Co<sub>2</sub>PtCu in P4mm, No. 99; EAM (force field) (remark: without LO-TO splitting); highest optical phonon frequency at Γ 287 1/cm
BaWSe<sub>3</sub> in Pm-3m, No. 221; PET-OMat-S (machine-learned potential) (remark: without LO-TO splitting); highest optical phonon frequency at Γ 199 1/cm
TiAu3 in Pm-3m; EAM (force field) (remark: without LO-TO splitting); highest optical phonon frequency at Γ 189 1/cm
Mg4Pt2PdAg in R-3m; DFT-PBEsol (remark: without LO-TO splitting); highest optical phonon frequency at Γ 298 1/cm